Computed values

Fe$_{3}$Co$_{4}$Ga (space group P4/mmm, tetragonal) by r²SCAN -> average atomic basin volume of iron from Bader analysis 10.8 Å^3, average atomic basin volume of cobalt from Bader analysis 11.9 Å^3, average atomic basin volume of gallium from Bader analysis 11.9 Å^3
ordered In$_{0.875}$Al$_{0.125}$Sb (space group F$\bar{4}$3m, cubic) by r2SCAN+rVV10 -> average atomic basin volume of indium from Bader analysis 27.3 Å^3, average atomic basin volume of aluminum from Bader analysis 11.4 Å^3, average atomic basin volume of antimony from Bader analysis 42.5 Å^3
sodium aluminum sulfate (NaAl(SO$_{4}$)$_{2}$) (space group C2/m, monoclinic) by r²SCAN -> average atomic basin volume of sodium from Bader analysis 9.1 Å^3, average atomic basin volume of aluminum from Bader analysis 3.2 Å^3, average atomic basin volume of sulfur from Bader analysis 3.4 Å^3, average atomic basin volume of oxygen from Bader analysis 14.9 Å^3
La2Pd3Zn4In (space group P-4m2) by r²SCAN -> average atomic basin volume of lanthanum from Bader analysis 22.7 Å^3, average atomic basin volume of palladium from Bader analysis 22.9 Å^3, average atomic basin volume of zinc from Bader analysis 16.2 Å^3, average atomic basin volume of indium from Bader analysis 21.7 Å^3
AgZn$_{2}$F$_{6}$ (space group C2/m, monoclinic) by r²SCAN -> average atomic basin volume of silver from Bader analysis 15.4 Å^3, average atomic basin volume of zinc from Bader analysis 8.5 Å^3, average atomic basin volume of fluorine from Bader analysis 13.5 Å^3
RbCaBiCl$_{6}$ (space group P$\bar{3}$1c, trigonal) by r2SCAN+rVV10 -> average atomic basin volume of rubidium from Bader analysis 29.2 Å^3, average atomic basin volume of calcium from Bader analysis 13.2 Å^3, average atomic basin volume of bismuth from Bader analysis 20.3 Å^3, average atomic basin volume of chlorine from Bader analysis 37.0 Å^3
sodalite-type Ca$_{4}$Al$_{6}$WO$_{16}$ (space group I$\bar{4}$3m, cubic) by r²SCAN -> average atomic basin volume of calcium from Bader analysis 13.9 Å^3, average atomic basin volume of aluminum from Bader analysis 3.5 Å^3, average atomic basin volume of tungsten from Bader analysis 12.5 Å^3, average atomic basin volume of oxygen from Bader analysis 20.0 Å^3
SrLa$_{3}$MgAlO$_{8}$ (space group Amm2, orthorhombic) by r²SCAN -> average atomic basin volume of strontium from Bader analysis 15.7 Å^3, average atomic basin volume of lanthanum from Bader analysis 17.9 Å^3, average atomic basin volume of magnesium from Bader analysis 4.2 Å^3, average atomic basin volume of aluminum from Bader analysis 3.1 Å^3, average atomic basin volume of oxygen from Bader analysis 13.4 Å^3
AgTaS$_{2}$ (space group P6$_{3}$/mmc, hexagonal) by r²SCAN -> average atomic basin volume of silver from Bader analysis 22.3 Å^3, average atomic basin volume of tantalum from Bader analysis 13.2 Å^3, average atomic basin volume of sulfur from Bader analysis 20.1 Å^3
Li$_{3}$Mg$_{2}$SbO$_{6}$ (space group C2/m, monoclinic) by r²SCAN -> average atomic basin volume of lithium from Bader analysis 3.1 Å^3, average atomic basin volume of magnesium from Bader analysis 4.5 Å^3, average atomic basin volume of antimony from Bader analysis 8.7 Å^3, average atomic basin volume of oxygen from Bader analysis 14.4 Å^3
Hf$_{2}$Mn (space group P$\bar{3}$m1, trigonal) by r²SCAN -> average atomic basin volume of hafnium from Bader analysis 19.1 Å^3, average atomic basin volume of manganese from Bader analysis 20.1 Å^3
ScTiNi$_{2}$H$_{6}$ (space group Amm2, orthorhombic) by r²SCAN -> average atomic basin volume of scandium from Bader analysis 9.6 Å^3, average atomic basin volume of titanium from Bader analysis 9.2 Å^3, average atomic basin volume of nickel from Bader analysis 12.2 Å^3, average atomic basin volume of hydrogen from Bader analysis 4.9 Å^3
Sm$_{3}$TiSb$_{5}$ (space group P6$_{3}$/mcm, hexagonal) by r2SCAN+rVV10 -> average atomic basin volume of samarium from Bader analysis 19.6 Å^3, average atomic basin volume of titanium from Bader analysis 12.0 Å^3, average atomic basin volume of antimony from Bader analysis 32.3 Å^3
FePt$_{12}$Ga$_{3}$ (space group P4/mmm, tetragonal) by r²SCAN -> average atomic basin volume of iron from Bader analysis 9.5 Å^3, average atomic basin volume of platinum from Bader analysis 16.5 Å^3, average atomic basin volume of gallium from Bader analysis 10.3 Å^3
Sr$_{2}$Ca$_{2}$Pd$_{3}$ (space group C2/m, monoclinic) by r²SCAN -> average atomic basin volume of strontium from Bader analysis 22.1 Å^3, average atomic basin volume of calcium from Bader analysis 15.9 Å^3, average atomic basin volume of palladium from Bader analysis 37.7 Å^3
RbTlHfS$_{3}$ (space group P2$_{1}$/m, monoclinic) by r2SCAN+rVV10 -> average atomic basin volume of rubidium from Bader analysis 26.8 Å^3, average atomic basin volume of thallium from Bader analysis 28.6 Å^3, average atomic basin volume of hafnium from Bader analysis 12.6 Å^3, average atomic basin volume of sulfur from Bader analysis 29.1 Å^3
Zn$_{4}$OF$_{6}$ (space group P4$_{2}$/nmc, tetragonal) by r²SCAN -> average atomic basin volume of zinc from Bader analysis 9.0 Å^3, average atomic basin volume of oxygen from Bader analysis 13.1 Å^3, average atomic basin volume of fluorine from Bader analysis 11.7 Å^3
Rb$_{2}$KAg$_{3}$As$_{2}$ (space group R$\bar{3}$m, rhombohedral) by r2SCAN+rVV10 -> average atomic basin volume of rubidium from Bader analysis 27.3 Å^3, average atomic basin volume of potassium from Bader analysis 25.0 Å^3, average atomic basin volume of silver from Bader analysis 25.8 Å^3, average atomic basin volume of arsenic from Bader analysis 36.5 Å^3
BaSr$_{2}$Ga (space group Cmcm, orthorhombic) by r²SCAN -> average atomic basin volume of barium from Bader analysis 42.1 Å^3, average atomic basin volume of strontium from Bader analysis 33.1 Å^3, average atomic basin volume of gallium from Bader analysis 65.4 Å^3
SrCa7Mn6Ti2O22 (space group P1) by r2SCAN+U -> average atomic basin volume of strontium from Bader analysis 15.5 Å^3, average atomic basin volume of calcium from Bader analysis 11.6 Å^3, average atomic basin volume of manganese from Bader analysis 8.3 Å^3, average atomic basin volume of titanium from Bader analysis 7.3 Å^3, average atomic basin volume of oxygen from Bader analysis 12.6 Å^3
FrNi$_{2}$Te$_{3}$ (space group P$\bar{3}$m1, trigonal) by r2SCAN+rVV10 -> average atomic basin volume of francium from Bader analysis 43.3 Å^3, average atomic basin volume of nickel from Bader analysis 14.8 Å^3, average atomic basin volume of tellurium from Bader analysis 37.1 Å^3
Cs3Rb4KCl8 (space group R-3m) by r2SCAN+rVV10 -> average atomic basin volume of cesium from Bader analysis 38.8 Å^3, average atomic basin volume of rubidium from Bader analysis 29.1 Å^3, average atomic basin volume of potassium from Bader analysis 23.7 Å^3, average atomic basin volume of chlorine from Bader analysis 39.9 Å^3
ScRuGe (space group Pnma, orthorhombic) by r²SCAN -> average atomic basin volume of scandium from Bader analysis 11.1 Å^3, average atomic basin volume of ruthenium from Bader analysis 21.0 Å^3, average atomic basin volume of germanium from Bader analysis 18.2 Å^3
Ba$_{3}$SeS$_{2}$ (space group C2/c, monoclinic) by r2SCAN+rVV10 -> average atomic basin volume of barium from Bader analysis 28.0 Å^3, average atomic basin volume of selenium from Bader analysis 42.1 Å^3, average atomic basin volume of sulfur from Bader analysis 38.2 Å^3